According to PBE, monoclinic La4B2N5 (#12) has a ΔH_f of -1.33 eV/atom.
According to r2SCAN+D3(BJ), Ga2SeS (P-6m2) (remark: doubtful: it includes the strain energy of another functional's geometry) has a ΔH_f of -0.75 eV/atom.